DFT results

NbSi3C3Sn (#6) / rSCAN (remark: doubtful: it includes the strain energy of another functional's geometry) / ΔH_f: 0.42 eV per atom
Na2BeS2 (#72) / r²SCAN / ΔH_f: -1.30 eV per atom
Hf4PdGa (#97) / PBEsol / V/N: 19.1 Å³ per atom
V4Mo2N3 (#5) / LDA / ΔH_f: -1.04 eV per atom
Al4Te4BrClI2 (#1) / rVV10 / compression modulus: 14 GPa
Sc3PtZn3Si2 (#189) / r2SCAN+SOC / ΔH_f: -0.82 eV per atom
InGa5As6 (#156) / PBEsol / V/N: 23.6 Å³ per atom
cubic perovskite CsMgCl3 (#221) / PBEsol / electron band mass: 0.36 m₀
CaAg4P2 (Cmmm), at 2.5 GPa / r²SCAN / DOS near E_F (about ±0.2 eV): 0.236 states/eV per atom
SrPdIn (C2/m) / HISS / V/N: 26.0 Å³ per atom
SrAgIn (#44), ε_biax = -0.75% in the (001) plane / LDA / DOS near E_F (about ±0.2 eV): 0.600 states/eV per atom
ε-Ti2N (#136), ε_biax = -1% in the (110) plane / r²SCAN (remark: without LO-TO splitting) / top zone-centre optical mode: 666 cm-1